DFT results

[HSE06+D3(BJ)] Y2GeBr2 (space group R-3m): calculated E_gap = 0.5 eV
[DFT-r2SCAN] yttrium zinc germanide Y4ZnGe3 (space group P4/mmm): calculated E_gap = 0.0 eV